Simulation summary

formula	space group	system	experiment	functional	remark	result
Ba3 Fe2 O9 W1	P6_3mc	-	-	r2SCAN+U	-	density 6.90 g cm⁻³; decomposition energy ΔE_d (compound minus competing phases) -16 meV/atom
Ruddlesden-Popper Ba2ZrO4	-	-	-	r2SCAN+rVV10	-	computed VBM–CBM gap 3.61 eV
Ti2SnC MAX phase	-	-	-	r²SCAN	-	volume per atom 14.9 Å³ per atom
Mg1 O5 V2	Cmcm	-	-	Boltzmann equation in r2SCAN+U	-	relative coherence contribution to the lattice thermal conductivity at 300 K (r2SCAN+U) 6.81 %; mean relative phonon linewidth at 300 K (r2SCAN+U) 2.6 %
cubic antiperovskite Na3OI	-	-	-	Boltzmann equation in r2SCAN	-	ratio of coherence conductivity κ_c to total lattice thermal conductivity κ_L at 300 K (BTE with the r2SCAN functional) 8.72 %; κ_L,max/κ_L,min at 300 K (r2SCAN, BTE) 1.00; minimum principal component of κ_ph(300 K) from the BTE at the r²SCAN level 2.33 W/m-K; mean fractional phonon linewidth at T = 300 K from r²SCAN Boltzmann transport calculations 3.70 %; average lattice thermal conductivity at 300 K (r2SCAN) 2.33 W/m-K
CdI2-type TiTe2	-	-	-	r2SCAN+rVV10	-	net magnetic moment μ 0.00 μB/atom
CdSnBi2	I-42d	-	-	r2SCAN+rVV10, with independent particles	-	film extinction coefficient at 193 nm 1.91; real part of the film's complex refractive index at 193 nm 0.82; thickness for OD 3 at 193 nm 60 nm
chalcopyrite MgGeP2	-	-	MgGeP2 (sphalerite, F-43m): band gap = 2.0 eV	HSE	-	computed smallest valence-to-conduction band separation at the same k-point 2.07 eV; bandgap calculated with spin–orbit coupling (SOC) 2.07 eV
Hg4ZnSe5	R3m	(11-23) surface	-	r²SCAN	-	surface formation energy 0.23 J/m2
Ta3Te4Se2	C2/m	-	-	r2SCAN+rVV10	-	orientationally averaged coefficient of linear thermal expansion α_L at 300 K from fully quasiharmonic r²SCAN calculations 21.4 ppm/°C; fraction of the positive contribution to thermal expansion canceled by modes with negative Grüneisen parameters at 300 K (r2SCAN) 0.00 %; Eα² at 300 K (Young's modulus E, mean linear CTE α from dispersion-corrected r2SCAN) 17.7 J/(m³ K²)
YSc2N3	P-3m1	-	-	Boltzmann equation in r2SCAN	-	ratio of coherence conductivity κ_c to total lattice thermal conductivity κ_L at 300 K (BTE with the r2SCAN functional) 2.65 %; κ_L,max/κ_L,min at 300 K (r2SCAN, BTE) 1.10; minimum principal component of κ_ph(300 K) from the BTE at the r²SCAN level 14.87 W/m-K; mean fractional phonon linewidth at T = 300 K from r²SCAN Boltzmann transport calculations 1.70 %; isotropic average of the lattice thermal conductivity tensor at 300 K (Boltzmann transport, r2SCAN meta-GGA) 15.88 W/m-K
α-GeSe	Pnma	gap: HSE06, wavelength: 589, thickness: 500	-	r2SCAN+D4 with independent particles and HSE06's gap, where absorption reaches 1 per μm	0.53 eV above the gap	photon energy at which the absorption coefficient reaches 1 μm⁻¹ 1.91 eV